First-principles data

[transition-state theory on RPBE with PBEsol's prefactor] a single Al adatom on Zr(0001) (remark: the same calculation in r2SCAN+rVV10 missed its lab check on barriers; the program warned about an electronic state; the slab's magnetism may be an artefact): k_hop per path along the easiest direction (T = 25 °C) = 2.1e+10 s⁻¹, k_hop per path along the easiest direction (T = 100 °C) = 6e+10 s⁻¹